Calculated properties

ThRh₂B₂C (No. 139), N on the B site, 1 of 10 replaced by DFT-r2SCAN → N(E) within ~0.4 eV of EF 0.251 states/eV per atom
YB2C2 (P4/mbm), neutral B interstitial, 40-atom cell by DFT-PBEsol → N(E) within ~0.4 eV of EF 0.148 states/eV per atom
Sc3Cu2Zn (P4/mmm) by MS-PBEl → N(E) within ~0.4 eV of EF 0.707 states/eV per atom
MgRhCuSn (No. 216) by DFT-r2SCAN → N(E) within ~0.4 eV of EF 0.391 states/eV per atom
CaPt₄Al₆ (No. 187), neutral Al on the Pt site (10-fold site), 66 atoms per supercell by DFT-HSE06 → N(E) within ~0.4 eV of EF 0.287 states/eV per atom
La₂CoNiO₅ (No. 2) by DFT-PBEsol → N(E) within ~0.4 eV of EF 0.432 states/eV per atom, DOS spin polarization near EF -55.01 %, maximum local spin moment 1.317 μ_B
Pt₇Cu₂ (No. 162), neutral Cu-site vacancy, 27 atoms per supercell by r²SCAN+SOC → N(E) within ~0.4 eV of EF 1.019 states/eV per atom
MgPd7As2Te2 (I4/mmm), Se substituting for Te, 1 in 4 by optB88-vdW → N(E) within ~0.4 eV of EF 0.418 states/eV per atom
NpAl4 (Imma), In substituting for Al (11-fold site), 12.5% In by DFT-PBEsol (remark: not the ground state) → N(E) within ~0.4 eV of EF 1.469 states/eV per atom, DOS spin polarization near EF 68.23 %, net spin magnetic moment per cell 8.197 μ_B, maximum local spin moment 3.482 μ_B
SnTiNb₂S₈, neutral S-site vacancy (site 7 of 8) in a sheet, 36 atoms per supercell by GFN1-xTB (tight binding) → N(E) within ~0.4 eV of EF 0.689 states/eV per atom
Sc₂IrNi₃ (No. 166), neutral Ni-site vacancy, 24 atoms per supercell by DFT (LDA) → N(E) within ~0.4 eV of EF 0.907 states/eV per atom
Zr₅Te₄ (No. 87), Au on the Zr site (12-fold site), 1 of 15 replaced by DFT-PBEsol → N(E) within ~0.4 eV of EF 0.560 states/eV per atom
TlTe (thallium monotelluride) (No. 15), Bi on the Tl site, 1 of 16 replaced by MS-PBEl → N(E) within ~0.4 eV of EF 0.162 states/eV per atom
TiRhPdGa (No. 119), neutral Ga-site vacancy, 32 atoms per supercell by DFT-HSE06 (remark: doubtful: the average over energy may be far from the value at the Fermi level itself, and can even change the other way) → N(E) within ~0.4 eV of EF 0.318 states/eV per atom
Ba₂Ir₂BSn₂ (No. 12) by r²SCAN+rVV10 → N(E) within ~0.4 eV of EF 0.392 states/eV per atom
Ti4CrCN4 (C2/m), neutral C-on-N antisite (next to 2 Cr and 4 Ti), 30-atom cell by WC (remark: not the ground state) → N(E) within ~0.4 eV of EF 0.412 states/eV per atom, DOS spin polarization near EF 3.43 %, net spin magnetic moment per cell 4.559 μ_B, maximum local spin moment 2.040 μ_B
C15 HfCo₂ (No. 227), Pt on the Co site, 1 of 16 replaced by DFT-PBEsol → N(E) within ~0.4 eV of EF 1.275 states/eV per atom
Sc₂Rh₅P₂ (No. 123), neutral P on the Rh site (14-fold site), 36 atoms per supercell by rVV10 → N(E) within ~0.4 eV of EF 0.439 states/eV per atom
WRh₃ (No. 12), neutral N at an interstitial site, 32 atoms per supercell by DFT (LDA) → N(E) within ~0.4 eV of EF 0.779 states/eV per atom
Sr2CaNbO6 (P21/c), neutral O vacancy (site 2 of 3), 40-atom cell by DFT-HSE06 → N(E) within ~0.4 eV of EF 0.554 states/eV per atom
AgCu₂I₄ (No. 82), neutral Cu-site vacancy (site 2 of 2), 35 atoms per supercell by r²SCAN+rVV10 → N(E) within ~0.4 eV of EF 0.802 states/eV per atom
D019 Mn₃Ge by DFT-PBEsol → N(E) within ~0.4 eV of EF 1.227 states/eV per atom, DOS spin polarization near EF 40.04 %, maximum local spin moment 1.459 μ_B; vs expt.: ordered moment = 2.4 μB (D0_19, for Mn, 77 K, composition Mn3.4Ge)
TaSnS₂Se₂ (No. 164), Sb on the S site, 1 of 8 replaced by DFT-PBEsol → N(E) within ~0.4 eV of EF 0.377 states/eV per atom
Nb₂IrAl₃ (No. 194) by BEEF-vdW → N(E) within ~0.4 eV of EF 0.561 states/eV per atom